The reaction O-H* + HfCp(NMe2)3 → O-Hf(C5H5)(NMe2)2* + HNMe2 (HfCp(NMe2)3 = (cyclopentadienyl)tris(dimethylamido)hafnium) on methylated amorphous SiO2 (a model of SiOCH), with 2.8 Si-CH3 and 1.4 OH per nm² (1.45 nm² cell) was studied in r²SCAN+rVV10 (remark: one patch of a glass that a learned potential made; the slab may have a lower form), where its Bader charge on the reacting O atom in the transition state equals -1.55 e, its Bader charge on the reacting H atom in the transition state equals 0.60 e, its Bader charge on the reacting Hf atom in the transition state equals 2.35 e and its Bader charge on the reacting N atom in the transition state equals -1.25 e.